DFT results

H elimination from adsorbed Ru(dmbd)(CO)3, Ru(dmbd)(CO)3* → Ru(CH3C(CH)C(CH2)CH3)(CO)3* + H*, on Ru(10-15) at a CO precoverage of 5.9 nm⁻², 1.69 nm² cell, dmbd: 2,3-dimethylbutadiene
functional: harmonic transition-state theory on RPBE//rev-vdW-DF2
remark: may be too fast, as any rise to the separated fragments isn't counted
log10 of the forward rate constant in s⁻¹ (200 °C): 7.2
log10 of the forward rate constant in s⁻¹ (300 °C): 8.4
log10 of the forward rate constant in s⁻¹ (400 °C): 9.2

reaction Ir(MeCp)(cod)* → Ir(cod)* + (MeCp)* on Ir(211), cod: 1,5-cyclooctadiene
functional: harmonic transition-state theory on optB88-vdW//rev-vdW-DF2
remark: the same calculation in rev-vdW-DF2 missed its lab check on barriers; an adsorbate's ring lies on the surface, and has nearly left its metal
log10 of the forward rate constant in s⁻¹ (200 °C): 9.3
log10 of the forward rate constant in s⁻¹ (300 °C): 9.9
log10 of the forward rate constant in s⁻¹ (400 °C): 10.4

AlH(CH3)2* + CuCl* -> AlH(CH3)2Cl* + Cu* on Al/Cu-terminated η2 CuAl (001) (lattice parameters b < c < a)
functional: harmonic transition-state theory on RPBE//rev-vdW-DF2
log10 of the forward rate constant in s⁻¹ (200 °C, per site at unit coverages): 4.7
log10 of the forward rate constant in s⁻¹ (300 °C, per site at unit coverages): 6.0
log10 of the forward rate constant in s⁻¹ (400 °C, per site at unit coverages): 6.9
log10 of the backward rate constant in s⁻¹ (300 °C, per site at unit coverages): 5.9

the reaction Al(C2H5)3* → Al(C2H5)2* + C2H5* on Al/Sc-terminated Al3Sc(111) precovered with 3.4 N(CH3)2 per nm², 1.16 nm² cell
functional: harmonic transition-state theory on optB88-vdW//rev-vdW-DF2
remark: the same calculation in rev-vdW-DF2 missed its lab check on clean surfaces' barriers; the layer rearranges into a higher form than its reference, and a lower one may exist; may be too fast, as any rise to the separated fragments isn't counted
log10 of the forward rate constant in s⁻¹ (200 °C): 0.3
log10 of the forward rate constant in s⁻¹ (300 °C): 1.9
log10 of the forward rate constant in s⁻¹ (400 °C): 3.1

*CHCHCCHCHCHCCH → *CHCHCCHCHCHCC + *H over Rh(100)
functional: harmonic transition-state theory on rev-vdW-DF2
remark: this method missed its lab check on barriers
log10 of the forward rate constant in s⁻¹ (200 °C): 5.4
log10 of the forward rate constant in s⁻¹ (300 °C): 6.8
log10 of the forward rate constant in s⁻¹ (400 °C): 7.7
log10 of the backward rate constant in s⁻¹ (300 °C, per site at unit coverages): 7.3

elementary reaction MoO2Br2(ads) + SiCl3(ads) → MoO2Br(ads) + SiBrCl3(ads) on Mo/Si-terminated tetr-MoSi2(110)
functional: harmonic transition-state theory on optB88-vdW//rev-vdW-DF2
remark: the same calculation in rev-vdW-DF2 missed its lab check on barriers
log10 of the forward rate constant in s⁻¹ (200 °C, per site at unit coverages): 5.6
log10 of the forward rate constant in s⁻¹ (300 °C, per site at unit coverages): 6.9
log10 of the forward rate constant in s⁻¹ (400 °C, per site at unit coverages): 7.8
log10 of the backward rate constant in s⁻¹ (300 °C, per site at unit coverages): 10.3

elementary step SiCl4* → SiCl3* + Cl* over Co/Si-terminated CoSi(100) with 20.5 Co adatoms per nm², periodic surface cell of 1.17 square nanometres
functional: harmonic transition-state theory on r2SCAN+rVV10//rev-vdW-DF2
remark: the same calculation in rev-vdW-DF2 missed its lab check on clean surfaces' barriers; the energy of spin polarization is rev-vdW-DF2's; the slab's lower magnetic state isn't used; may be too fast, as any rise to the separated fragments isn't counted; further bonds break past the saddle
log10 of the forward rate constant in s⁻¹ (200 °C): 9.9
log10 of the forward rate constant in s⁻¹ (300 °C): 10.4
log10 of the forward rate constant in s⁻¹ (400 °C): 10.7
log10 of the reaction probability per collision from the gas (300 °C): 0.0

H2O* dissociation to OH* + H* on CH2CHCH2/Mo(321) with 2.7 CH2CHCH2 species/nm², periodic surface cell of 1.11 square nanometres
functional: harmonic transition-state theory on r2SCAN+rVV10//rev-vdW-DF2
remark: the same calculation in rev-vdW-DF2 missed its lab check on clean surfaces' barriers; the layer rearranges into a higher form than its reference, and a lower one may exist
log10 of the forward rate constant in s⁻¹ (200 °C): 12.5
log10 of the forward rate constant in s⁻¹ (300 °C): 12.5
log10 of the forward rate constant in s⁻¹ (400 °C): 12.5

reaction Pt(CH3)3(Cp)* + O* → Pt(CH3)3* + cyclo[CH(O)CHCHCHCH]* on Pt(111)
functional: harmonic transition-state theory on RPBE//rev-vdW-DF2
remark: only an estimate, as no saddle converged
log10 of the forward rate constant in s⁻¹ (200 °C, per site at unit coverages): 7.9
log10 of the forward rate constant in s⁻¹ (300 °C, per site at unit coverages): 8.9
log10 of the forward rate constant in s⁻¹ (400 °C, per site at unit coverages): 9.7
log10 of the backward rate constant in s⁻¹ (300 °C, per site at unit coverages): -4.9

*CH3CHCH2N(CH3)CH3 → *CH3CHCHN(CH3)CH3 + *H on Ni2Al3(10-11) (Al-terminated)
functional: harmonic transition-state theory on rev-vdW-DF2
remark: this method missed its lab check on barriers
log10 of the forward rate constant in s⁻¹ (200 °C): 1.4
log10 of the forward rate constant in s⁻¹ (300 °C): 3.7
log10 of the forward rate constant in s⁻¹ (400 °C): 5.4
log10 of the backward rate constant in s⁻¹ (300 °C, per site at unit coverages): 1.6

reaction Ni(iPr-dad)2* → Ni(CH3CH(CH3)NCHCHNC(CH3)CH3)(iPr-dad)* + H* on Ni/Si-terminated NiSi(010) (axes b < a < c), iPr-dad: 1,4-diisopropyl-1,4-diazabutadiene
functional: harmonic transition-state theory on rev-vdW-DF2
remark: this method missed its lab check on barriers
log10 of the forward rate constant in s⁻¹ (200 °C): 2.6
log10 of the forward rate constant in s⁻¹ (300 °C): 4.5
log10 of the forward rate constant in s⁻¹ (400 °C): 5.8
log10 of the backward rate constant in s⁻¹ (300 °C, per site at unit coverages): -3.2
log10 of the reaction probability per collision from the gas (300 °C): 0.0

C2H5* → CH3* + CH2* on the Al/Cu-terminated θ-CuAl2(101) surface
functional: harmonic transition-state theory on optB88-vdW//rev-vdW-DF2
remark: the same calculation in rev-vdW-DF2 missed its lab check on barriers
log10 of the forward rate constant in s⁻¹ (200 °C): -7.1
log10 of the forward rate constant in s⁻¹ (300 °C): -3.6
log10 of the forward rate constant in s⁻¹ (400 °C): -1.1
log10 of the backward rate constant in s⁻¹ (300 °C, per site at unit coverages): -1.2

the reaction TiCpCl* → Ti(Cp)* + Cl* on Si/Ti-terminated C54-TiSi2(131) (axes a < b < c)
functional: harmonic transition-state theory on rev-vdW-DF2
remark: this method missed its lab check on barriers
log10 of the forward rate constant in s⁻¹ (200 °C): 0.8
log10 of the forward rate constant in s⁻¹ (300 °C): 3.0
log10 of the forward rate constant in s⁻¹ (400 °C): 4.5
log10 of the backward rate constant in s⁻¹ (300 °C, per site at unit coverages): 9.3

reaction Hf(HCl)CpNCl* → HfCpNCl* + HCl* on Hf/N-terminated HfN(100)
functional: harmonic transition-state theory on optB88-vdW//rev-vdW-DF2
remark: the same calculation in rev-vdW-DF2 missed its lab check on barriers; an earlier saddle may be higher; a reactant or product has no intact minimum
log10 of the forward rate constant in s⁻¹ (200 °C): 10.0
log10 of the forward rate constant in s⁻¹ (300 °C): 10.7
log10 of the forward rate constant in s⁻¹ (400 °C): 11.2

reaction Al(N(CH3)2)2(Cp)* → Al(N(CH3)2)(Cp)* + N(CH3)2* on Al-terminated D023-ZrAl3(110)
functional: harmonic transition-state theory on r2SCAN+rVV10//rev-vdW-DF2
remark: the same calculation in rev-vdW-DF2 missed its lab check on barriers
log10 of the forward rate constant in s⁻¹ (200 °C): 8.2
log10 of the forward rate constant in s⁻¹ (300 °C): 9.1
log10 of the forward rate constant in s⁻¹ (400 °C): 9.7
log10 of the backward rate constant in s⁻¹ (300 °C, per site at unit coverages): 2.6
log10 of the reaction probability per collision from the gas (300 °C): 0.0

the reaction MoH2(Cp)* → MoH2* + (Cp)* on Si-terminated Mo5Si3(110)
functional: harmonic transition-state theory on r2SCAN+rVV10//rev-vdW-DF2
remark: the same calculation in rev-vdW-DF2 missed its lab check on barriers; the saddle has no imaginary mode on a rigid slab; the barrier may be far too high, as the path may not begin at the reactant's lowest pose
log10 of the forward rate constant in s⁻¹ (200 °C): -14.1
log10 of the forward rate constant in s⁻¹ (300 °C): -9.4
log10 of the forward rate constant in s⁻¹ (400 °C): -6.0
log10 of the backward rate constant in s⁻¹ (300 °C, per site at unit coverages): 10.5

the reaction cyclo[C(CH3)(SiI)CHCHCHCH]* → (MeCp)* + SiI* on Si-terminated HfSi(210) (axes b < c < a)
functional: harmonic transition-state theory on RPBE//rev-vdW-DF2
log10 of the forward rate constant in s⁻¹ (200 °C): 7.3
log10 of the forward rate constant in s⁻¹ (300 °C): 8.3
log10 of the forward rate constant in s⁻¹ (400 °C): 9.0
log10 of the backward rate constant in s⁻¹ (300 °C, per site at unit coverages): 5.4

decomposition of Si3H8* to SiH3SiH2SiH2* + H* over silicon-terminated CoSi2(111) with preadsorbed chlorine (9.0 atoms/nm²), periodic surface cell of 1.12 square nanometres
functional: harmonic transition-state theory on RPBE//rev-vdW-DF2
remark: the surface itself rearranges; the layer rearranges into a higher form than its reference, and a lower one may exist; may include a further rebuilding of the surface; a lower path may have been missed; the reactant is unbound in this method, so this means little
log10 of the forward rate constant in s⁻¹ (200 °C): -19.8
log10 of the forward rate constant in s⁻¹ (300 °C): -14.3
log10 of the forward rate constant in s⁻¹ (400 °C): -10.4

RuH(PF3)3* → RuH(PF3)2* + PF3* on Al/Ru-terminated RuAl(110)
functional: harmonic transition-state theory on RPBE//rev-vdW-DF2
remark: an earlier saddle may be higher
log10 of the forward rate constant in s⁻¹ (200 °C): 9.5
log10 of the forward rate constant in s⁻¹ (300 °C): 10.0
log10 of the forward rate constant in s⁻¹ (400 °C): 10.4
log10 of the backward rate constant in s⁻¹ (300 °C, per site at unit coverages): 5.2

SiHBr2(ads) → SiHBr(ads) + Br(ads) on Si-terminated tetragonal WSi2(112)
functional: harmonic transition-state theory on r2SCAN+rVV10//rev-vdW-DF2
remark: the same calculation in rev-vdW-DF2 missed its lab check on barriers; no saddle, as the path falls straight to the products
log10 of the forward rate constant in s⁻¹ (200 °C): 11.1
log10 of the forward rate constant in s⁻¹ (300 °C): 11.3
log10 of the forward rate constant in s⁻¹ (400 °C): 11.4

reaction Ta(NH2)Cp2* + H* → Ta(NH2)(Cp)* + CpH* on N-terminated ε-TaN(10-11)
functional: harmonic transition-state theory on rev-vdW-DF2
remark: this method missed its lab check on barriers; only an estimate, as no saddle converged
log10 of the forward rate constant in s⁻¹ (200 °C, per site at unit coverages): -6.8
log10 of the forward rate constant in s⁻¹ (300 °C, per site at unit coverages): -3.4
log10 of the forward rate constant in s⁻¹ (400 °C, per site at unit coverages): -0.9
log10 of the backward rate constant in s⁻¹ (300 °C, per site at unit coverages): -6.3

reaction TiCpCl3* → Ti(cyclo[CCHCHCHCH])Cl3* + H* on Al-terminated γ-TiAl(110) precovered with 6.6 H per nm², periodic surface cell of 1.37 square nanometres
functional: harmonic transition-state theory on RPBE//rev-vdW-DF2
remark: the layer rearranges into a lower form than its reference; the layer has a lower arrangement that the search missed; counts from the reactant's rearranged layer; the top may be too high, as its layer is in a higher form than the reactant's; may be too fast, as any rise to the separated fragments isn't counted
log10 of the forward rate constant in s⁻¹ (200 °C): -2.7
log10 of the forward rate constant in s⁻¹ (300 °C): -0.1
log10 of the forward rate constant in s⁻¹ (400 °C): 1.8

reaction tmm* → CH2C(CH)CH2* + H* on Al-terminated NiAl(100), tmm: trimethylenemethane
functional: harmonic transition-state theory on r2SCAN+rVV10//rev-vdW-DF2
remark: the same calculation in rev-vdW-DF2 missed its lab check on barriers
log10 of the forward rate constant in s⁻¹ (200 °C): -2.2
log10 of the forward rate constant in s⁻¹ (300 °C): 0.5
log10 of the forward rate constant in s⁻¹ (400 °C): 2.4
log10 of the backward rate constant in s⁻¹ (300 °C, per site at unit coverages): -2.1

decomposition of MoF5* to MoF4* + F* over silicon-terminated Mo3Si(110) with preadsorbed iodine (5.2 atoms/nm²), periodic surface cell of 1.35 square nanometres
functional: harmonic transition-state theory on rev-vdW-DF2
remark: this method missed its lab check on clean surfaces' barriers; may be too fast, as any rise to the separated fragments isn't counted
log10 of the forward rate constant in s⁻¹ (200 °C): 7.4
log10 of the forward rate constant in s⁻¹ (300 °C): 8.4
log10 of the forward rate constant in s⁻¹ (400 °C): 9.1
log10 of the reaction probability per collision from the gas (300 °C, if the layer doesn't block it): 0.0